Calculations on a thin film exposing the (100) face of Ag4Zn5 (roughly 8 Å in thickness, corresponding to a {110} face of the cubic parent) with PBEsol yield a calculated band gap of 0.0 eV.
Calculations on the (11-20) surface of AlB2-type CrB2 (P6/mmm) (7.4 Å film) with PBEsol yield a total magnetic moment per atom of 0.1 μ_B/atom.
Calculations on the (10-10) Pb6Se5Te surface (P-3m1, #164) (3.8 Å thin film) with MS0 yield a valence band maximum below the vacuum level of 4.5 eV.
With r2SCAN, we obtain for Co3CdN (Pm-3m, #221) a spin polarization near the Fermi level of -62.33 % and a largest atomic spin magnetic moment of 1.335 μ_B.
With r2SCAN, we obtain for V_Zn^{0} in W2Rh3Zn (P4/mmm, #123) (relative to the pure elements, supercell of 24 atoms) a formation energy of 2.4 eV.
With BEEF-vdW, we obtain for I_S in 2H-NbS2 (P6_3/mmc, #194) (1 in every 16 substituted) a substitution energy E_sub of 0.1 eV.
Calculations on the (010) LiCaGaN2 surface (P2_1/c, #14) (13.8 Å thin film) with HSE06 yield a mean nearest-neighbour distance of 2.049 Å, a slab thickness between the outermost nuclei of 12.31 Å and a separation of the closest pair of atoms of 1.823 Å.
With HSE12, we obtain for CdPbO3 (R-3, #148) a calculated widest band gap in the vicinity of the Fermi level of 1.771 eV and a calculated E_gap (HOMO-LUMO) of 1.771 eV.
With TM, we obtain for the (110) surface of Ba2Hf3O8 (C2/m) (11.4 Å film) (remark: doubtful: the result may have an error that comes from the set-up or the analysis) a calculated band gap of 2.5 eV.
Calculations on a sheet of NbCoTe2 (P3m1) (1 layer) with PET-OMat-S+D3(BJ) (machine-learned potential) yield a cleaving energy of 0.6 J/m^2.
With HSE06, we obtain for the (110) surface of FeCo4Ge (C2/m) (12.6 Å film) a density of states within about 0.2 eV of the Fermi energy of 0.230 states/eV per atom, a spin polarization near the Fermi level of 12.96 % and a largest atomic spin magnetic moment of 3.186 μ_B.
With r2SCAN+rVV10, we obtain for a neutral P interstitial in In3PAsSb (P-4m2) (24-atom cell, from the pure elements) a formation energy of 2.2 eV.